At the HISS level, the (001) surface of LiGaSi2O6 [C2/c] (7.4 Å film) shows an electron affinity of 3.1 eV. According to PBEsol, W(Ta) (q = 0) (site 1 of 2) in a sheet of Ta2WMo2S10 (30-atom cell) has a work function of 5.8 eV. At the rigid-ion Morse (force field) level, the (101) facet of alpha-cristobalite SiO2 (8.2 Å film) shows a surface energy of 1.9 J/m2. As measured, SiO2 (phase not stated) has a mean surface energy of 0.287 J/m². At the PBEsol level, V(Sr) (q = 0) (site 2 of 2) in Sr2AuAl [R3m] (52-atom cell) shows a density of states within about 0.4 eV of the Fermi level of 0.822 states/eV per atom. At the HSE06 level, Ag substituting for Rh (next to 12 Rh) in Rh7Co [Fm-3m] (1 in 28) (remark: not the ground state) shows a density of states within about 0.4 eV of the Fermi level of 0.727 states/eV per atom, a spin polarisation near the Fermi level of -10.99 % and a largest spin moment on one atom of 2.527 μB. At the BEEF-vdW level, a slab model of the (100) surface of Pd7Ni5 (about 11 Å thick, with Au for the outermost Ni) shows a work function of 5.3 eV. At the rev-vdW-DF2 level, Hf2PtS2Se4 [Cm] shows an energy of formation of -1.1 eV/atom. At the HSE06 level, Ga(In) (next to 3 As and 1 P) in In2Al4P3As3 [P3m1] (1 in 8) shows a computed widest gap near the Fermi level of 1.774 eV and a computed gap between filled and empty levels of 1.774 eV. At the r²SCAN level, Mg substituting for Au in B11 TiAu [P4/nmm] (1 in 16) shows a substitution energy of 0.8 eV. According to MACE-MPA-0 (machine-learned potential), Cu2HgGeS3Se [Cm] has an energy of formation of -0.3 eV/atom. According to optB88-vdW, the (010) facet of La3Au2Si4 [C2/m] (8.5 Å film) (remark: doubtful: it includes the strain energy of another functional's geometry) has a surface energy of 1.4 J/m2. At the r2SCAN+D3(BJ) level, a 2D form of Hf3TaSe4Te4 [Cm] (1 layer) shows a density of states within about 0.2 eV of the Fermi level of 0.381 states/eV per atom. At the HSE06 level, the (10-10) facet of Pd2AgZn6 [P-62m] (12.8 Å film) shows a work function of 4.6 eV. According to HSE06, MgYPd4Sn2 [R-3m] has a density of states within about 0.2 eV of the Fermi level of 0.336 states/eV per atom. According to HSE06, WMoCuAl9 [P312] has a density of states within about 0.4 eV of the Fermi level of 0.394 states/eV per atom. At the LDA level, a neutral Y interstitial in YZnGa2 [P4/mmm] (32-atom cell) shows a density of states within about 0.4 eV of the Fermi level of 0.461 states/eV per atom. At the PBEsol level, Pd6MnCoPt2Ni14 [Fmm2] shows a density of states within about 0.4 eV of the Fermi level of 1.368 states/eV per atom, a spin polarisation near the Fermi level of -53.20 %, a largest spin moment on one atom of 3.425 μB and an energy of mixing from Pd3CoPtNi7 and Pd3MnPtNi7 in the Pmm2 structure of -0.214 meV/atom. At the PBEsol level, the (010) facet of NbCoGe [Pnma] (3.7 Å film) shows a density of states within about 0.2 eV of the Fermi level of 1.035 states/eV per atom. According to r²SCAN, V(O) (q = 0) (next to 2 Al and 2 Ni) in inverse spinel NiAl2O4 [Imma] (28-atom cell) has a net spin moment of the cell of 8 μB and a largest spin moment on one atom of 1.642 μB. According to PBEsol, V2GaC [R-3m] has a volume of 12 Å³/atom. According to r²SCAN, O(H) (site 1 of 2) in CsMgH3 [R-3m] (3.7% O) has a net spin moment of the cell of 1 μB and a largest spin moment on one atom of 0.304 μB. At the r2SCAN+rVV10 level, B2 IrAl shows a density of states within about 0.4 eV of the Fermi level of 0.312 states/eV per atom. According to r²SCAN, the (110) facet of Mg2Zn3Ga4 [Fmmm] (4.4 Å film) (remark: doubtful: the cells may differ in a second way, such as a distortion that only some of them made, so their differences needn't come from the stated change) has a work function of 4.2 eV. According to r2SCANh, FrBrCl3 [P1] has a computed widest gap near the Fermi level of 3.466 eV and a computed gap between filled and empty levels of 3.466 eV.